Computed values

[DFT-PBE] Fe2Ni3Pd2Ru in #25: density of states N(E) averaged over approximately EF ± 0.2 eV = 1.076 states/eV per atom, spin polarisation of the electronic states near the Fermi level = -11.34 %, maximum site-projected spin moment = 3.049 μB
[PET-OMat-S+D3(BJ) (machine-learned potential)] CdCl2 in R-3m, +1% uniaxial strain along [11-20]: strain energy = 0.340 meV/atom, applied uniaxial stress (σ > 0 for tension) = 0.419 GPa
[PET-OMat-S (machine-learned potential)] NaAuH2O2 in Pm, at 4 GPa: mean atomic volume = 10.6 Å^3/atom
[DFT (r2SCAN)] HgIn in #166, (0001) in-plane biaxial strain of +1.2% (remark: doubtful: the k-mesh, or the interpolation on it, may be too coarse): lowest optical-branch frequency at the BZ center (negative for an imaginary mode) = 64.21 cm^-1
[DFT (r2SCAN)] CaO6SrTi2 in #121, under uniaxial strain of -0.5% in the [110] direction: calculated band gap = 2.58 eV
[DFT-PBEsol] Ti2NbVO8 in Immm, -1.6% biaxial strain in the (010) plane: density of states N(E) averaged over approximately EF ± 0.4 eV = 0.361 states/eV per atom, spin polarisation of the electronic states near the Fermi level = 69.16 %, maximum site-projected spin moment = 1.144 μB, strain energy = 10.61 meV/atom, average in-plane stress (tensile positive) = -10.22 GPa
[BLYP] LaBiGa2O6 in R3: calculated minimum direct energy gap = 2.958 eV
[PET-OMat-S (machine-learned potential)] Ir2O8RuW in #65, (010) in-plane biaxial strain of -0.5%: strain energy = 1.126 meV/atom, average in-plane stress (tensile positive) = -3.206 GPa
[DFT (r2SCAN)] Co2Mg2O9Ta2 in #165: maximum site-projected spin moment = 2.690 μB
[PET-OMAD-S (machine-learned potential)] Al2GaInP4 in #160, biaxially strained by -3% in the (0001) plane, cell otherwise fixed: lowest optical-branch frequency at the BZ center (negative for an imaginary mode) = 44.36 cm^-1
[GW (G0W0@PBE)] zinc blende MgO: calculated minimum direct energy gap = 6.000 eV [lab value: MgO (Fm-3m): band gap 7.77 eV]
[DFT-PBE] Hf4N5Nb in #139: ΔHf = -1.61 eV/atom
[PET-MAD-S 1.6 (machine-learned potential)] AsAuCu2Se4 in #111 (remark: without LO-TO splitting): highest-frequency Γ mode without LO–TO splitting = 207 cm^-1
[PBE+U] Co4F13K in #82: ΔHf = -2.18 eV/atom
[PBE+D3(BJ)] MoS4Sn in #187, pressurized to 1.5 GPa: mean atomic volume = 18.8 Å^3/atom
[DFT-PBEsol] TiCo6Ge3Si3 in P6mm: density of states N(E) averaged over approximately EF ± 0.4 eV = 0.714 states/eV per atom, spin polarisation of the electronic states near the Fermi level = -0.65 %, maximum site-projected spin moment = 0.153 μB
[DFT-PBEsol] Ba2BiO6Ta in #14, at the lattice parameters of Sr2BiTaO6: avg. NN distance rNN = 2.159 Å, average distance from the Ba site to its 6 nearest neighbors = 2.795 Å
[HSE06@PBE] Ge2Si in C2/m, +1% biaxial strain in the (010) plane, other dimensions held: calculated minimum direct energy gap = 0.840 eV
[DFT-PBEsol] ClHNa2 in #166, (0001) in-plane biaxial strain of +2%: static k value = 9.7
[DFT (r2SCAN)] CHf in #194, optimized from the NiAs prototype: mean atomic volume = 13.3 Å^3/atom
[DFT (r2SCAN)] LiMn2O4 in Imma (remark: not the ground state): density of states N(E) averaged over approximately EF ± 0.4 eV = 0.210 states/eV per atom, spin polarisation of the electronic states near the Fermi level = 98.89 %, maximum site-projected spin moment = 3.010 μB
[AM05] perovskite BiO3Sr, (001) in-plane biaxial strain of +4.5%: calculated minimum direct energy gap = 0.894 eV
[MACE-MPA-0 (machine-learned potential)] O6Pb2RuTa in #225, pressurized to 4 GPa: mean atomic volume = 13.1 Å^3/atom
[DFT-PBEsol] wurtzite HgTe: K0 = 42 GPa [lab value: HgTe (4-coordinated): bulk modulus 42.3 GPa]